Computed values

Within r²SCAN, tetragonal Ba5Si2Te [I4/mcm, #140] is found to have a Drude plasma frequency of 1.34 eV, a root-mean-square Fermi velocity of 2.05 ×10⁵ m/s, an electrical resistivity times electron MFP of 61.3 ×10⁻¹⁶ Ω m², an ω_p,min of 1.29 eV, a maximum plasma frequency of 1.43 eV and a ρ × λ (best axis) of 50.3 ×10⁻¹⁶ Ω m². Within r²SCAN, NdNiGe3 [Cmmm] is found to have a Drude plasma frequency of 3.82 eV, a root-mean-square Fermi velocity of 6.22 ×10⁵ m/s, an electrical resistivity times electron MFP of 23.1 ×10⁻¹⁶ Ω m², an ω_p,min of 2.34 eV, a maximum plasma frequency of 4.41 eV and a ρ × λ (best axis) of 17.5 ×10⁻¹⁶ Ω m².